The (100) surface of Mg2Cd3TeS4 [I-4m2] (ending in Mg2Cd3TeS4 over Mg2Cd3TeS4) was studied in r²SCAN+rVV10, where its energy of occupied surface states above the valence band maximum equals 0.12 eV and its mean tensile surface stress (τ11 + τ22)/2 equals 0.1 N/m. Within r²SCAN with HSE06 band edges, a Te vacancy in BaMgTe₂O₇ [Ama2] (4b lattice site, (x, y, z) = (0.25, 0.43, 0.26), growth limit where this defect forms most easily) (remark: further charges may be stable) is found to have a formation energy E_f of the defect with charge +3 for a Fermi level at the top of the valence band of 2.16 eV, a formation energy E_f of the defect with charge +2 for a Fermi level at the top of the valence band of 2.66 eV, a formation energy E_f of the defect with charge +1 for a Fermi level at the top of the valence band of 3.25 eV and a formation energy E_f of the defect with charge 0 for a Fermi level at the top of the valence band of 4.91 eV. Within r²SCAN, Sr₃MnN₃(10-11) [P6₃/m] (Sr-terminated, with SrN beneath) is found to have an outward shift δz of outer Sr atoms with respect to mid-slab of -0.11 Å. Within r²SCAN with HSE06 band edges, La on Ba's site in Ba2ZnGe2O7 [P-421m] (remark: further charges may be stable) is found to have an ε(+/-) − Ev of 4.26 eV and an Ec − ε(+/-) of 0.78 eV. Ti₄Fe₅Al(001) [P4/mmm] (Al-terminated, with Fe beneath) was studied in r²SCAN, where its electron work function equals 3.18 eV. Within r²SCAN, a self-trapped electron in Na2Mg2NiH6 [Pnma] (remark: no self-trapped carrier was found) is found to have a self-trapping energy of 0.00 eV. β-Al₂TiO₅(010) (terminated by 2 O, with 2 Al beneath, from the bulk band edges) was studied in r²SCAN, where its electron affinity (EA) equals 4.84 eV. Within DD-RSH-CAM, a S vacancy in orthorhombic GeS (remark: further charges may be stable) is found to have an ε(2+/0) − Ev of 0.57 eV, an Ec − ε(2+/0) of 1.08 eV, an ε(0/-) − Ev of 1.09 eV, an Ec − ε(0/-) of 0.56 eV, an ε(-/2-) − Ev of 1.21 eV and an Ec − ε(-/2-) of 0.44 eV.